Computed values

Crystal	Symmetry	Method	Result	expt.
Ta3SiN4	Pm-3m	DFT-r2SCAN	density 12.29 g/cm3; energy above the convex hull of competing phases 782 meV/atom; cohesive energy Ec 6.49 eV per atom; total DOS at the Fermi energy 0.37 per eV per atom	-
Ta3AlC2	P63/mmc	DFT-r2SCAN	density 12.45 g/cm3; energy above the convex hull of competing phases -15 meV/atom; cohesive energy Ec 7.77 eV per atom; total DOS at the Fermi energy 0.07 per eV per atom	density = 12.2 g/cm³ (theoretical density from lattice parameters)
CdBe2Te3	Cc	DFT-r2SCAN	density 5.41 g/cm3; cohesive energy Ec 3.05 eV per atom	-
MnGe2	I4/mcm	DFT-r2SCAN	density 7.29 g/cm3; cohesive energy Ec 3.59 eV per atom; total DOS at the Fermi energy 0.458 per eV per atom	-
Ti3ZnB4	P-6m2	DFT-r2SCAN	density 4.91 g/cm3; energy above the convex hull of competing phases 66 meV/atom; cohesive energy Ec 5.88 eV per atom; total DOS at the Fermi energy 0.29 per eV per atom	-
Ni2N	P4/mmm	DFT-r2SCAN	density 7.79 g/cm3; energy above the convex hull of competing phases 95 meV/atom; cohesive energy Ec 4.61 eV per atom; total DOS at the Fermi energy 0.66 per eV per atom	-
TiFe6Ge6	P6/mmm	DFT-r2SCAN	density 7.70 g/cm3; energy above the convex hull of competing phases 7 meV/atom; cohesive energy Ec 4.45 eV per atom; total DOS at the Fermi energy 0.16 per eV per atom	-
Ba3Ta4O12	Im-3m	DFT-r2SCAN	density 8.33 g/cm3; energy above the convex hull of competing phases 26 meV/atom; cohesive energy Ec 7.00 eV per atom; total DOS at the Fermi energy 0.18 per eV per atom	-
Be4OS3	Pmn2_1	DFT-r2SCAN	density 2.51 g/cm3; energy above the convex hull of competing phases 134 meV/atom; cohesive energy Ec 4.88 eV per atom	-
Sr2Ti2Sb2OF2	I4/mmm	DFT-r2SCAN	density 5.31 g/cm3; energy above the convex hull of competing phases -49 meV/atom; cohesive energy Ec 5.00 eV per atom; total DOS at the Fermi energy 0.02 per eV per atom	-
Ba3In2O5Cl2	I4/mmm	DFT-r2SCAN	density 5.79 g/cm3; energy above the convex hull of competing phases -4 meV/atom; cohesive energy Ec 4.83 eV per atom	-
Ti3VC4	Cmmm	DFT-r2SCAN	density 5.14 g/cm3; energy above the convex hull of competing phases 14 meV/atom; cohesive energy Ec 7.02 eV per atom; total DOS at the Fermi energy 0.29 per eV per atom	-